Computed values

With r2SCAN meta-GGA, we obtain for (111) cleavage through a layer of substitutional B on Si sites in CoSi2 (Fm-3m, cubic) (fluorite-type structure, 2.05 B per nm² or 1 per 4 primitive cells of the plane, neutral cell, cut between atomic planes 1.53 Å apart, with Si outermost on both sides) (remark: not checked against measurements) a change in relaxed work of separation per B atom (bulk-to-surface segregation energy, negative if embrittling) of -0.55 eV, a relative change in relaxed cleavage energy compared with the pristine crystal of -5.4 % and a relaxed work of separation W_sep (both surfaces combined) of 3.18 J m⁻².